IrAg2Zn8(001) surface (Immm), 11.4 Å film by DFT (r2SCAN) (remark: doubtful) → electronic density of states near the Fermi level (within about 0.2 eV) 0.317 states/eV per atom
CoNiW2P4 (P-3m1) by DFT (r2SCAN) → electronic density of states near the Fermi level (within about 0.2 eV) 0.308 states/eV per atom
AgSbSe3(100) surface (C2/m), 13.6 Å film by MS1 → electronic density of states near the Fermi level (within about 0.2 eV) 0.510 states/eV per atom
Y2NiIn(110) surface (P4/mmm), 12.0 Å film by DFT (r2SCAN) → electronic density of states near the Fermi level (within about 0.2 eV) 0.647 states/eV per atom
Ca2RhZn3, film, in (10-10) orientation,, about 9 Å thick (on the ordered crystal's own axes), with Ba for the outermost Ca by DFT (PBEsol) → electronic density of states near the Fermi level (within about 0.2 eV) 0.597 states/eV per atom
Au8Al (I4/mmm) by HSEsol → electronic density of states near the Fermi level (within about 0.2 eV) 0.254 states/eV per atom
RhPdO2 (R-3m), (10-10) surface, 4.4 Å film by HISS → electronic density of states near the Fermi level (within about 0.2 eV) 0.197 states/eV per atom
Fe2Zr3Si4(010) surface (C2/m), 5.8 Å film by hybrid DFT (HSE06) → electronic density of states near the Fermi level (within about 0.2 eV) 0.292 states/eV per atom, electron spin polarization in an energy window around EF -6.31 %, largest local spin magnetic moment μ_spin 3.009 Bohr magnetons
IrPt8(110) surface (I4/mmm), 11.7 Å film by DFT (PBEsol) → electronic density of states near the Fermi level (within about 0.2 eV) 1.790 states/eV per atom
Mn8Co (I4/mmm), (101) surface, 12.5 Å film by DFT (PBEsol) (remark: doubtful) → electronic density of states near the Fermi level (within about 0.2 eV) 1.359 states/eV per atom, electron spin polarization in an energy window around EF 3.05 %, largest local spin magnetic moment μ_spin 2.632 Bohr magnetons
Y6GaAs2 (P-62m) by DFT (PBEsol) → electronic density of states near the Fermi level (within about 0.2 eV) 1.548 states/eV per atom
Ti2WMoC4 (C2/m), (010) surface, 7.6 Å film by DFT (PBEsol) → electronic density of states near the Fermi level (within about 0.2 eV) 0.537 states/eV per atom